Calculated properties

compound, case, functional, remark, result
a-InGaZnO (In:Ga:Zn = 1:2:1), "O atom (bonded to 2 Ga and 1 Zn; 3.06 Å from the defect) at an O vacancy (charge +2; the missing O was bonded to 2 In and 1 Ga; nearest metals In at 2.4 Å, Ga at 2.6 Å, Ga at 2.8 Å, In at 3.0 Å and Ga at 3.2 Å)", LAK on r2SCAN geometries, such values missed their lab check; a learned potential made the glass, electric quadrupole coupling constant C_Q of the O-17 nucleus 5.00 MHz
silicon, "substitutional Sn dopant, in its lowest form at each charge", r²SCAN, -, "relaxation volume ΔV_rel of the 0 charge state 11.7 Å^3; slope of the defect formation energy versus biaxial strain in the (001) plane (tensile positive) for charge state 0 -90 meV/%; strain coefficient of the formation energy for uniaxial stress along [110], tension positive, charge state q = 0 -42 meV/%"